DFT results

am-InGaZnO₄, O atom (bonded to 2 Ga and 1 Zn; 3.51 Å from the defect) at an O vacancy holding two H (charge +2; as one H on metal and a hydroxyl; the missing O was bonded to 2 Ga and 1 Zn; nearest metals Ga at 1.8 Å, Ga at 1.9 Å, Zn at 2.5 Å, Zn at 3.9 Å and Ga at 3.9 Å) by r²SCAN (remark: not checked against measurements; a learned potential made the glass; without the cell's charged background, about 0.2 eV higher per unit of positive charge; with the core hole its sign may differ) => ΔEB(O 1s, initial state) with respect to the pristine-film O average 0.37 eV, ΔEB(O 1s, initial state) with respect to the same site in the defect-free cell 0.06 eV
one silver atom incorporated on the rhodium sublattice of RhAl at 4.3 Å below the Al/Rh-terminated (110) face by rev-vdW-DF2 => signed vertical distance of Ag above the clean slab's top atoms -4.30 Å, distance of Ag from the ideal lattice position 0.04 Å, Ag–Al nearest-neighbour distance 2.65 Å, Ag–Rh nearest-neighbour distance 2.93 Å, QTAIM charge of Ag -1.00 e, greatest distance moved by a host atom 0.11 Å
Pca2_1 HfO₂ (101) slab in vacuum (8 cation layers), polar axis c, with 5 H2O taken up on each face per 36 Å² cell by r2SCAN+rVV10 (remark: not checked against measurements; it may have no barrier to the lower form; only metastable) => average metal–oxygen bond distance for O bonded to 3 cations at the positively poled surface 2.08 Å, average Bader charge of 3-fold coordinated O on the positive polar surface -1.32 e, mean M–(μ_1-OH) distance on the P+ side 2.09 Å, average net Bader charge of 1-fold cation-coordinated OH at the positive polar surface -0.69 e, average M–(μ_2-OH) bond length at the P+ surface 2.13 Å, mean q_Bader of OH bound to 2 cations (P+ surface) -0.68 e
dimerized Si(100) (2×1) with a monolayer of Cl, one on each dimer atom, C atom (in C8H24N4Zr; bonded to 3 H and N; one of 8 alike) of reacted Zr(NMe2)4 (split into C6H18ClN3Zr (with Cl from the slab, with no bond to the surface) and C2H6N (on Si)), coverage 0.85 per nm² by r2SCAN ΔSCF on r2SCAN+rVV10 geometries (remark: not checked against measurements; other products may be lower) => C 1s BE shift vs. C bonded to 3 H and N in TDMAZ vapor 0.20 eV, initial-state C 1s binding-energy shift vs. C bound to 3 H and N in Zr(NMe2)4(g) 1.23 eV, final-state (screening) part of the C 1s shift (relative to C bonded to 3 H and N in gaseous Zr(NMe2)4) -1.03 eV
silicon-doped HfO₂ in the polar Pca2_1 phase, Si on 6.25% of cation sites, (111) film at -2% biaxial strain, one quasi-random Hf30Si2O64 cell, single domain, axis 1 the long one and 3 along the polarization as counted from fluorite by LDA (remark: not checked against measurements) => piezoelectric stress constant e33 -2.22 C/m2, piezoelectric stress constant e31 -1.50 C/m2, piezoelectric stress constant e32 -1.80 C/m2, piezoelectric stress constant e15 -0.24 C/m2, piezoelectric stress constant e24 1.07 C/m2
NbF₅ + Al(N(CH₃)₂)3 → Nb(N(CH₃)₂)F₄ + Al(N(CH₃)₂)2F (ligand exchange, gas phase) by ωB97M-V//ωB97X-D3(BJ) (remark: not checked against measurements) => ΔHr(T = 298 K) -60.0 kJ mol⁻¹, Gibbs free energy of reaction at 100 °C and 1 bar -73.5 kJ mol⁻¹, Gibbs free energy of reaction at 200 °C and 1 bar -76.8 kJ mol⁻¹, Gibbs free energy of reaction at 300 °C and 1 bar -80.1 kJ mol⁻¹, Gibbs free energy of reaction at 400 °C and 1 bar -83.3 kJ mol⁻¹
hexagonal titanium lead carbide Ti₂PbC in P6₃/mmc, r2SCAN structure by r2SCAN + spin-orbit coupling + Boltzmann transport with a constant mean free path (remark: the same calculation in r2SCAN missed its lab check; so anisotropic that a polycrystal's value can lie far from the mean) => ordinary low-field Hall coefficient RH for B ∥ a at 295 K (negative for electrons) -4.57 ×10⁻¹⁰ m³/C, initial slope dρ_H/dB of the ordinary Hall resistivity at 295 K for B ∥ c (negative if electron-like) -2.22 ×10⁻¹⁰ m³/C, direction-averaged ordinary low-field Hall coefficient RH at 295 K (negative for electrons) -3.78 ×10⁻¹⁰ m³/C
gas-phase dissociative ionization e⁻ + BMe2F → BMe2⁺ + F + 2 e⁻ by PBE0-D3(BJ)//ωB97X-D3(BJ) (remark: not checked against measurements) => thermochemical threshold Eth(0 K) 13.18 eV
amorphous InZnO_x (In/Zn = 1/3), O atom (bonded to 1 In and 3 Zn; 2.94 Å from the defect) at an O vacancy holding one H (charge -1; as H on metal; the missing O was bonded to 3 In and 1 Zn; nearest metals In at 1.7 Å, Zn at 2.0 Å, Zn at 2.2 Å, Zn at 2.7 Å and Zn at 3.0 Å) by LAK on r2SCAN geometries (remark: such values missed their lab check; a learned potential made the glass; it may ionize in a larger cell; metals trap two of the electrons, and in HSE06 such forms are almost never as stable as charge +1) => electric quadrupole coupling constant C_Q of the O-17 nucleus 3.89 MHz
gas-phase dissociation GeHMe2⁻ → GeMe2 + H⁻ by ωB97M-V//ωB97X-D3(BJ) (remark: not checked against measurements; a structure keeps a stray imaginary mode) => energy change on dissociation at 0 K 2.74 eV
one H2O molecule on free-standing pristine monolayer InSe, at the transition state for passing through by r2SCAN+rVV10 (remark: bonds of the sheet break open) => guest-induced pore widening (mean lateral shift of the nearest atoms away from the guest) 0.80 Å, largest sheet-atom displacement 1.49 Å, E_def(sheet) 2.27 eV, total spin moment Ms 0.00 μ_B
cubic tantalum carbide TaC in Fm3̄m, vacancy-mediated Si diffusion, on Ta's site, paired with a vacancy of Ta by optB86b-vdW on r2SCAN geometries (remark: the same calculation in r2SCAN missed its lab check; a saddle isn't fully relaxed) => activation energy of diffusion at a fixed vacancy concentration 4.38 eV
amorphous Al2O3 with 7.2 OH per nm², MoO2Cl2 adsorbed on a full inhibitor layer of pivalic acid (bound by tBuCOOH + OH* → C5H9O2* + H2O; 3.6 per nm²), less one molecule per cell,, 1.11 nm² cell by ωB97M-V//r2SCAN+rVV10 (remark: not checked against measurements; one patch of a glass that a learned potential made; the slab has a lower form) => adsorption energy of the intact molecule, negative when bound -1.08 eV
TiCl₄ adsorbed on AlN(0001) with NH₂ on 3/4 of the top Al atoms and NH₃ on the remaining 1/4, coverage 1.00 per nm², intact by RPA+rSE@PBEsol//r2SCAN+rVV10 (remark: not checked against measurements; the slab has an unscreened polarization field) => ΔE_ads (negative means binding) -0.51 eV
LaCu4P3 in P4/nmm, r2SCAN structure by r2SCAN + Boltzmann transport with a constant relaxation time (remark: this method missed its lab check on Hall coefficients for a constant mean free path; a component's sign depends on the scattering that is assumed) => ordinary low-field Hall coefficient RH for B ∥ a at 295 K (negative for electrons) 9.08 ×10⁻¹⁰ m³/C, initial slope dρ_H/dB of the ordinary Hall resistivity at 295 K for B ∥ c (negative if electron-like) -3.22 ×10⁻¹⁰ m³/C, direction-averaged ordinary low-field Hall coefficient RH at 295 K (negative for electrons) 4.98 ×10⁻¹⁰ m³/C
tetragonal zirconium antimonide Zr₂Sb in I4/mmm, r2SCAN structure by r²SCAN => ρλ along the a axis at constant λ 14.0 ×10⁻¹⁶ Ω m², ρλ along the c axis at constant λ 30.7 ×10⁻¹⁶ Ω m², ρ·λ (constant-MFP model, with ρ taken as 3/Tr σ) 17.1 ×10⁻¹⁶ Ω m²